At the DFT (PBEsol) level, Pt4S3Se3Te2 [Pm] (-0.8% uniaxial strain along [010]) shows a mean density of states in a window of roughly ±0.4 eV centred on EF of 0.243 states/eV per atom, a total energy per atom referenced to zero strain of 0.511 meV/atom and a σ (uniaxial, tension positive) of -0.991 GPa.